Simulation summary

Compound & Space group & Functional & Result \\
\hline
KInTe$_2$ & I4/mcm & r²SCAN+rVV10 & in-plane (ab) electron effective mass 0.33 m_0; electron effective mass along c 0.26 m_0 \\
KAuThSe$_3$ & Cmcm & r²SCAN+rVV10 & electron effective mass along a 0.32 m_0; electron mass parallel to the b-axis 0.36 m_0; electron effective mass along c 0.42 m_0 \\